Compound  Space group  Method  Result
Cu4Ni5V6  P4_2/mnm, no. 136  DFT (r2SCAN)  magnetic moment per atom 0.00 μB per atom
HgCd3Te4  P-43m  r²SCAN+rVV10  shear modulus of elasticity 13 GPa; elastic modulus (E) 37 GPa